Computed values

Q: What does r2SCAN+rVV10 give for ZnIn6SiAs2Se9 [P3m1]?
A: The bulk modulus B is 30 GPa.